Calculated properties

Crystal & Symmetry & Method & Electron effective mass m* [m_0] \\
\hline
Te4Sb3AsBr4 & Cm & r2SCAN+D3(BJ) & 0.46 \\
Fr2YInI6 & Fm-3m & r2SCAN meta-GGA & 0.58 \\
monoclinic AgCdAlSe3 & Cm, #8 & r2SCAN+D3(BJ)-ATM & 0.14 \\
rhombohedral Be2CdZn2Te5 & R3m, #160 & optB88-vdW & 0.11 \\